Simulation summary

PBE+U run on NaV11O17 (space group Cm, No. 8) finished: calculated band gap on the k-point mesh, which may exceed the true gap (0 if below 0.1 eV) = 1.06 eV
PBE+U run on SrCoF4 (space group I4/mcm, No. 140) finished: calculated band gap on the k-point mesh, which may exceed the true gap (0 if below 0.1 eV) = 2.97 eV
PBE+U run on Li4Ni3AlO8 (space group R-3m, No. 166) finished: calculated band gap on the k-point mesh, which may exceed the true gap (0 if below 0.1 eV) = 0.00 eV
PBE run on Nd4NiCd (space group F-43m, No. 216) (remark: 4f levels left out) finished: calculated band gap on the k-point mesh, which may exceed the true gap (0 if below 0.1 eV) = 0.00 eV